Simulation summary

formula; functional; remark; result
β-SiB3(010)/rhombohedral RbHoO2(0001) heterojunction; r2SCAN+rVV10 with HSE06 band edges; 4f levels left out; "valence band discontinuity ΔEv (positive if higher in SiB3) -1.01 eV; conduction band discontinuity ΔEc (positive if higher in SiB3) -3.89 eV"
Ama2 Sr2SnS4(010) on Cmcm InI(010); r2SCAN+rVV10 with HSE06 band edges; -; "valence band discontinuity ΔEv (positive if higher in Sr2SnS4) -1.36 eV; conduction band discontinuity ΔEc (positive if higher in Sr2SnS4) 0.805 eV"
fluorite calcium fluoride (110)/orthorhombic perovskite sodium magnesium fluoride (001) heterojunction; r2SCAN+rVV10 with HSE06 band edges; -; "valence band discontinuity ΔEv (positive if higher in CaF2) 1.25 eV; conduction band discontinuity ΔEc (positive if higher in CaF2) 1.14 eV"
cubic ScNiSb(110)/tetragonal copper gallium sulfide (110) heterojunction; r2SCAN+rVV10 with HSE06 band edges; -; "valence band discontinuity ΔEv (positive if higher in ScNiSb) 0.914 eV; conduction band discontinuity ΔEc (positive if higher in ScNiSb) -0.909 eV"
silica(110) (I-42d)/rhombohedral sodium yttrium sulfide (10-14) heterojunction, lattice match 2; r2SCAN+rVV10 with HSE06 band edges; -; "valence band discontinuity ΔEv (positive if higher in SiO2) -2.95 eV; conduction band discontinuity ΔEc (positive if higher in SiO2) 1.70 eV"
cubic scandium fluoride (110)/tetragonal copper indium sulfide (110) heterojunction; r2SCAN+rVV10 with HSE06 band edges; -; "valence band discontinuity ΔEv (positive if higher in ScF3) -5.40 eV; conduction band discontinuity ΔEc (positive if higher in ScF3) 2.20 eV"
cubic barium telluride (100)/monoclinic bismuth oxide (10-1) heterojunction; r2SCAN+rVV10 with HSE06 band edges; -; "valence band discontinuity ΔEv (positive if higher in BaTe) 1.28 eV; conduction band discontinuity ΔEc (positive if higher in BaTe) 0.262 eV"
trigonal germanium dioxide (10-10)/orthorhombic magnesium heptaboride (011) heterojunction; r2SCAN+rVV10 with HSE06 band edges; -; "valence band discontinuity ΔEv (positive if higher in GeO2) -3.50 eV; conduction band discontinuity ΔEc (positive if higher in GeO2) -0.219 eV"
rock-salt lithium iodide (110)/rhombohedral alumina(0001) heterojunction, lattice match 2; r2SCAN+rVV10 with HSE06 band edges; -; "valence band discontinuity ΔEv (positive if higher in LiI) 2.53 eV; conduction band discontinuity ΔEc (positive if higher in LiI) -0.706 eV"
tetragonal magnesium fluoride (110)/tetragonal silver indium selenide (101) heterojunction; r2SCAN+rVV10 with HSE06 band edges; -; "valence band discontinuity ΔEv (positive if higher in MgF2) -5.59 eV; conduction band discontinuity ΔEc (positive if higher in MgF2) 3.16 eV"
Pm-3m RbCaF3(110) on I-42d CuInS2(110); r2SCAN+rVV10 with HSE06 band edges; -; "valence band discontinuity ΔEv (positive if higher in RbCaF3) -4.94 eV; conduction band discontinuity ΔEc (positive if higher in RbCaF3) 2.59 eV"
zinc-blende beryllium telluride (110)/cubic strontium zirconate (110) heterojunction; r2SCAN+rVV10 with HSE06 band edges; -; "valence band discontinuity ΔEv (positive if higher in BeTe) 3.11 eV; conduction band discontinuity ΔEc (positive if higher in BeTe) 0.640 eV"